Q: What does r2SCAN+rVV10 give for a Br atom (in AlBr; bonded to Al) of the adsorbed product of the step O-H* + O-AlBr2* → (O)2AlBr* + HBr (earlier: AlBr3 monomer binds at O-H and loses Br as HBr) on hydroxyl-terminated α-Al2O3(0001) at a bridging OH coverage of 15.3 nm⁻² (surface concentration Γ = 0.73 nm⁻²) (remark: the product may have lower forms)?
A: The bond length Br-Al is 2.30 Å and the height above the adsorbate-free surface's top heavy atom is 2.9 Å.